Simulation summary

| Crystal | Space group | Method | Total magnetic moment per atom [μ_B/atom] |
|---|---|---|---|
| potassium diuranate | #14 | DFT (r2SCAN) | 0.00 |